DD-RSH-CAM predicts that a Ba-on-Zr substitution in monoclinic zirconia (P21/c) has an off-center displacement of Ba (charge state +2) of 0.65 angstrom.